Q: What does TASK give for TiSiC$_2$ (R3m, rhombohedral) (+2% [0001] uniaxial strain, lateral dimensions fixed)?
A: The calculated minimum direct energy gap is 1.913 eV.

Task: estimate the rigid-ion Morse (force field) result for ordered Ba$_{0.5}$Sr$_{0.5}$TiO$_3$ (R3m, rhombohedral) (under biaxial strain of +2% in the (0001) plane) (remark: doubtful).
Answer: energy relative to the unstrained structure 11.19 meV/atom and average of the two in-plane principal stresses (tension taken as positive) 6.936 GPa

Task: estimate the r2SCAN+rVV10 result for Cr2SbTe (P-6m2) (+2.4% biaxial strain in the (0001) plane).
Answer: atomic volume 23 Å³/atom

Q: What does DFT-PBE give for RbCaBr$_2$I (Pmma, orthorhombic) (uniaxial strain ∥ [001]: +1.2%)?
A: The energy relative to the unstrained structure is 0.322 meV/atom and the uniaxial stress σ (positive in tension) is 0.231 GPa.

Q: What does DFT-PBE give for ordered BaCuP$_{0.5}$Sb$_{0.5}$ (P$\bar{6}$m2, hexagonal) (under biaxial strain of +2% in the (0001) plane) (remark: doubtful)?
A: The density of states within about 0.2 eV of the Fermi energy is 0.170 states/eV per atom.

Task: estimate the DFT-PBE result for CoNi$_3$Si$_4$ (R3, rhombohedral) (under biaxial strain of -1.5% in the (0001) plane).
Answer: density of states within about 0.2 eV of the Fermi energy 0.302 states/eV per atom, energy relative to the unstrained structure 5.173 meV/atom and average of the two in-plane principal stresses (tension taken as positive) -4.877 GPa

Q: What does DFT-PBEsol give for Sr2HfTiO6 (I4/m) (+2.4% biaxial strain in the (110) plane, other dimensions held)?
A: The mean NN distance is 2.128 Å, the smallest first-neighbour distance of hafnium is 2.062 Å and the longest Hf–X distance (X = first-shell neighbor) is 2.099 Å.

Task: estimate the PET-OMat-S (machine-learned potential) result for chalcopyrite CuGaSe$_2$.
Answer: lowest Γ-point phonon frequency excluding acoustic modes (imaginary reported as negative) 59.53 cm⁻¹

Q: What does DFT-PBE give for rutile SnO2 (P42/mnm) (-1.5% uniaxial strain along [001])?
A: The lowest Γ-point phonon frequency excluding acoustic modes (imaginary reported as negative) is 106.9 cm⁻¹.

Task: estimate the DFT (r2SCAN) result for HgP2 (P21/c) (on the lattice of ZnP2).
Answer: harmonic average of the effective mass of holes over crystal directions 0.357 m_0

Task: estimate the HSE06@PBE result for ordered AlSb$_{0.25}$P$_{0.75}$ (P$\bar{4}$3m, cubic) (uniaxial strain ∥ [001]: +1%).
Answer: calculated minimum direct energy gap 1.204 eV

Q: What does DFT (r2SCAN) give for MgZrTa$_2$O$_8$ (P2, monoclinic)?
A: The calculated minimum direct energy gap is 4.398 eV.

Q: What does LDA+U give for TaNbO$_5$ (I4mm, tetragonal)?
A: The atomic volume is 18 Å³/atom.

Task: estimate the HSE03 result for Al2PSb (P-4m2).
Answer: calculated bandgap energy 1.1 eV

Task: estimate the DFT-PBEsol result for ordered W$_{0.5}$Mo$_{0.5}$O$_3$ (Fm$\bar{3}$m, cubic) (under biaxial strain of +1.2% in the (001) plane).
Answer: energy relative to the unstrained structure 4.938 meV/atom and average of the two in-plane principal stresses (tension taken as positive) 6.590 GPa

Task: estimate the DFT-PBE result for TiAl (P$\bar{6}$m2, hexagonal) (remark: without LO-TO splitting).
Answer: maximum zone-center phonon frequency (no LO-TO splitting) 336 cm⁻¹